According to rev-vdW-DF2, the reaction CH3OH* + O* → CH3O* + OH* on Ru(10-15) precovered with 8.9 O per nm² (1.35 nm² cell) (remark: not checked against measurements; the layer rearranges into a higher form than its reference, and a lower one may exist; the search may have missed a lower arrangement of the layer) has an energy of reaction with all species adsorbed separately of -0.32 eV.

At the r2SCAN+rVV10//rev-vdW-DF2 level, the reaction Hf(N(CH3)2)3(NH2)* + H* → Hf(N(CH3)2)2(NH2)* + HN(CH3)2* on Hf/N-terminated HfN(100) (remark: this method puts whole depositions too far uphill) shows an energy of reaction with all species adsorbed separately of 1.30 eV.

At the rev-vdW-DF2 on r2SCAN+rVV10 geometries level, the reaction Si-O + H2 → Si-H + H-O of one molecule with one Si-O bond in low-density SiO2 glass (mean from a sample of 3 typical bonds) (remark: the same calculation in r2SCAN+rVV10 missed its lab check on reaction energies; the glass is a bond-switching model; at some sites the attacked bond doesn't fully break) shows a product-state energy with the free molecule plus empty glass as the zero of energy (negative = more stable) of 1.65 eV.

At the rev-vdW-DF2 level, the reaction cyclo[CCH2CH2CHCCHCH2CH]* → cyclo[CCHCH2CHCCHCH2CH]* + H* on Pt(111) (remark: not checked against measurements) shows an energy of reaction with all species adsorbed separately of -0.07 eV.

At the r2SCAN+rVV10 level, the reaction Hf-N + H2 → Hf-H + H-N of one molecule with one Hf-N bond in a-Hf2Si2O5N2 (one bond chosen as representative, 2.41 Å long, coordination 5 O + 3 N at the attacked Hf and 2 Si + 2 Hf at the leaving N, angles to the bond at that N 90°, 97°, 129°) (remark: this method missed its lab check on reaction energies; a learned potential made the glass; other bonds change too; the search is unsure in glasses with a metal; the attacked bond doesn't fully break; the search may have missed a lower form; the product is barely a minimum) shows a product-state energy with the free molecule plus empty glass as the zero of energy (negative = more stable) of 2.36 eV.

According to r2SCAN+rVV10//rev-vdW-DF2, the reaction Rh(EtCp)(cod)* + O* → Rh(EtCp)* + cyclo[CH(O)CH2CH2CHCHCH2CH2CH]* on Rh(211) (cod: 1,5-cyclooctadiene) (remark: this method puts whole depositions too far uphill; an adsorbate's ring lies on the surface, and has nearly left its metal; the slab's lower magnetic state isn't used) has an energy of reaction with all species adsorbed separately of -0.95 eV.

At the RPBE//r2SCAN+rVV10 level, the reaction Sb(CH3)3(g) → Sb(CH3)2* + CH3* (dissociative adsorption) at the two atoms of one dimer (bare As and bare As) on clean GaAs(001)-c(4×4)β surface (dimer in the middle position of its block, in-plane cell area 1.28 nm²) (remark: not checked against measurements; one fragment hasn't reached its own site; other bonds change too) shows a reaction energy relative to the separated reactants of 1.45 eV.

According to rev-vdW-DF2, the step in which adsorbed AlH3F and adsorbed RuF4 react to give adsorbed RuHF4 and adsorbed AlH2F on Al/Ru-terminated RuAl(110) (remark: this method puts whole depositions too far uphill) has an energy of reaction with all species adsorbed separately of -0.23 eV.

At the rev-vdW-DF2 level, the elementary step OCCH2CC(O)O* + * → CH2CC(O)O* + CO* on Ir(100) (remark: not checked against measurements) shows an energy of reaction with all species adsorbed separately of -0.79 eV.

At the RPBE//rev-vdW-DF2 level, the reaction Hhfac* → hfac* + H* on Al/Cu-terminated θ-CuAl2(101) (Hhfac: hexafluoroacetylacetone (enol), hfac: hexafluoroacetylacetonate) (remark: not checked against measurements; the surface itself rearranges) shows an energy of reaction with all species adsorbed separately of -0.08 eV.

At the rev-vdW-DF2//r2SCAN+rVV10 level, the etch step (*Sb)2(*SbBr)GaBr → the surface without it + GaBr(g) (GaBr leaving; once the site has reacted with 1 Br2) on bare GaSb(110) (1.58 nm² cell) (remark: not checked against measurements; it's only for a move to another site) shows a reaction energy excluding product desorption of 0.60 eV.

According to RPBE//rev-vdW-DF2, the dissociation of adsorbed Cp into adsorbed cyclo[CCHCHCHCH] and an adsorbed H atom on the Al-terminated NiAl(100) surface (remark: not checked against measurements) has an energy of reaction with all species adsorbed separately of 0.24 eV.

At the HSE06-D3(BJ)//r2SCAN+rVV10 with a CCSD(T) cluster correction level, the etch step (*Si)2SiF2 + Br(g) → (*Si)SiBrF2 + *Si• (Br• breaking the Si-Si back bond; once the site has reacted with 1 F2) on (2×1) Si(100) with F on every dimer atom, one each (1.18 nm² supercell) (remark: not checked against measurements; the path was followed in a higher electronic state; without the halogen atom's spin-orbit coupling) shows a reaction energy from the separated reactants to the product of -1.31 eV.

According to HSE06-D3(BJ)//r2SCAN+rVV10, the reaction PH2* → PH* + H* (decomposition of an adsorbed fragment; the group's H moves to a surface C atom that is two bonds from its site) at two neighbouring top atoms (C-PH2 and bare C) on otherwise H-terminated C(111) diamond surface (cell area 0.88 nm²) (remark: not checked against measurements) has a ΔE of -0.84 eV.

At the RPBE//r2SCAN+rVV10 level, the etch step (*Ge)SiCl3 + Cl(g) → *Ge• + SiCl4(g) (Cl• breaking the last Si-Ge back bond, from the Si side) on Ge(111), with one H on each top Ge atom (1.25 nm² cell) (remark: not checked against measurements; its electronic state is in doubt; without the halogen atom's spin-orbit coupling) shows an energy change of reaction, separated reactants to products after desorption of -2.57 eV and an energy of the adsorbed product state with respect to the separated reactants of -2.40 eV.

At the r2SCAN on r2SCAN+rVV10 geometries level, the reaction Si-O + NH3 → Si-NH2 + H-O of one molecule with one Si-O bond in amorphous HfSiO4 (at one 1.59 Å bond picked for a low product, with the attacked Si bonded to 4 O, and the leaving O to 1 Si and 1 Hf at an angle of 103° to the bond) (remark: the same calculation in r2SCAN+rVV10 missed its lab check on reaction energies; a learned potential made the glass; other bonds change too; the search is unsure in glasses with a metal) shows a product-state energy with the free molecule plus empty glass as the zero of energy (negative = more stable) of -0.35 eV.

According to r2SCAN+rVV10, the reaction La-O + HBr → La-Br + H-O of one molecule with one La-O bond in a-La2Si2O7 (one 2.4 Å bond, chosen for its low-lying saddle point, between the attacked La (bonded to 9 O) and the leaving O (bonded to 1 Si and 2 La, at 103° and 134° to the bond)) (remark: this method missed its lab check on reaction energies; a learned potential made the glass; other bonds change too; the search is unsure in glasses with a metal; the molecule falls apart with no barrier; the attacked bond doesn't fully break) has a product-state energy with the free molecule plus empty glass as the zero of energy (negative = more stable) of -1.59 eV.

According to RPBE//rev-vdW-DF2, the HCl(a) → Cl(a) + H(a) step on a tetragonal WSi2(112) slab with Si termination and a pre-existing F adlayer of 12.1 atoms per nm² (supercell area of 1.24 nm²) (remark: not checked against measurements; the surface itself rearranges; the layer rearranges into a higher form than its reference, and a lower one may exist; the layer has a lower arrangement that the search missed; the search may have missed a lower arrangement of the layer; may include a further rebuilding of the surface) has an energy of reaction with all species adsorbed separately of -0.57 eV.

At the RPBE//r2SCAN+rVV10 level, the ligand transfer F* + GeCl4 → Cl* + GeFCl3, which hands Cl to a top Al atom (originally bonded to 5 F) on α-AlF3(01-12), 5c site (1.92 nm² supercell) (remark: not checked against measurements; the ligand ends on another atom) shows a reaction energy from the most stable bound state found to the separated products of 0.34 eV.

According to RPBE//rev-vdW-DF2, the MoSi2(110) surface step MoO2I(a) → MoOI(a) + O(a) (tetragonal phase, Mo/Si-terminated) (remark: this method puts whole depositions too far uphill) has an energy of reaction with all species adsorbed separately of -0.06 eV.

At the PBE0-D3(BJ) on r2SCAN+rVV10 geometries level, the reaction In-O + H2 → In-H + H-O of one molecule with one In-O bond in a-In2O3 (local geometry of one site picked for a low-energy final state: 2.05 Å bond from the attacked In (5 O ligands) to the leaving O (bound to 3 In, angles to the bond 100° and 141°)) (remark: the same calculation in r2SCAN+rVV10 missed its lab check on reaction energies; a learned potential made the glass; other bonds change too; the search is unsure in glasses with a metal; reducing the cations instead may be far more favourable; the attacked bond doesn't fully break) shows a product-state energy with the free molecule plus empty glass as the zero of energy (negative = more stable) of -0.59 eV.

At the optB88-vdW//rev-vdW-DF2 level, splitting of CHCHCC* into CHCC* + CH* on the mixed silicon/titanium-terminated Ti5Si3(0001) surface (remark: not checked against measurements; the program warned about an electronic state) shows an energy of reaction with all species adsorbed separately of -0.70 eV.

According to rev-vdW-DF2, the reaction Si2H6* → 2 SiH3* on Mo(110) precovered with 2.3 (Cp) per nm² (1.75 nm² cell) (remark: not checked against measurements; an adsorbed state may be short-lived; it may split as it lands) has an energy of reaction with all species adsorbed separately of -4.20 eV.

At the optB88-vdW//rev-vdW-DF2 level, the surface reaction SiH3Cl* → SiH3* + Cl* on NiSi (111), Ni/Si-terminated, carrying 1.9 EtCp per nm² beforehand (supercell area of 1.54 nm²) (remark: not checked against measurements; an adsorbed state may be short-lived) shows an energy of reaction with all species adsorbed separately of -1.38 eV.